r²SCAN+D3(BJ) gives In2NP (#156) (remark: doubtful: it includes the strain energy of another functional's geometry) a formation energy of -0.05 eV/atom.

SevenNet-0 (machine-learned potential) predicts that Nb2CAl (#166) has a formation energy of -0.55 eV/atom.